Calculated properties

DD-PBE0 on HSE06 geometries run on corundum (aluminum oxide), Mn_Al defect, charge 0, spin 2, about C1 symmetry, nucleus: O with 3 Al at 1.83 to 1.95 Å and 1 Mn at 1.97 Å, 1.97 Å from the atom with the most spin finished: ¹⁷O isotropic hyperfine coupling constant = -10.4 MHz, anisotropic part b of the ¹⁷O hyperfine interaction (A∥ = a_iso + 2b) = -1.39 MHz, quadrupolar coupling constant χ of oxygen-17 = 2.23 MHz, Voronoi spin population of the atom = 0.069 electrons
DD-PBE0 on HSE06 geometries run on baddeleyite (zirconium dioxide), nearest-neighbor N_O–Ta_Zr pair, charge +1, spin 1/2, on the O site with 3 Zr at a mean 2.09 Å, about C1 symmetry, nucleus: O with 3 Zr at 2.06 to 2.15 Å, 2.82 Å from the atom with the most spin (remark: this charge is never the stable one) finished: ¹⁷O isotropic hyperfine coupling constant = -5.07 MHz, anisotropic part b of the ¹⁷O hyperfine interaction (A∥ = a_iso + 2b) = -3.98 MHz, quadrupolar coupling constant χ of oxygen-17 = 0.57 MHz, Voronoi spin population of the atom = 0.023 electrons
r²SCAN on HSE06 geometries run on monoclinic HfO2 (P21/c), Sn on Hf's site next to Zr on Hf's site, charge -1, spin 1/2, about C1 symmetry, nucleus: O with 2 Hf at 2.01 to 2.10 Å and 1 Sn at 2.07 Å, 2.07 Å from the atom with the most spin (remark: this charge is never the stable one; in a test radical the isotropic part was over 25% off the all-electron value) finished: ¹⁷O isotropic hyperfine coupling constant = -63.2 MHz, anisotropic part b of the ¹⁷O hyperfine interaction (A∥ = a_iso + 2b) = -9.29 MHz
r²SCAN on HSE06 geometries run on HfZrO4 (HZO) (Pc, #7), nearest-neighbor Al_Hf–Al_Hf pair, polar orthorhombic phase, Hf and Zr in alternate (001) planes, charge -1, spin 1/2, about C1 symmetry, nucleus: O with 1 Al at 1.86 Å and 1 Zr at 2.22 Å, with the most spin (remark: this charge is never the stable one; in a test radical the isotropic part was over 25% off the all-electron value) finished: ¹⁷O isotropic hyperfine coupling constant = -88.3 MHz, anisotropic part b of the ¹⁷O hyperfine interaction (A∥ = a_iso + 2b) = -107 MHz